Computed values

ReO in Pm-3m was studied in DFT (PBE), where its G-modulus equals 103 GPa and its Young modulus equals 279 GPa. Within DFT (r2SCAN), RaSr2TeO6 in R3m is found to have a heat of formation of -2.48 eV/atom.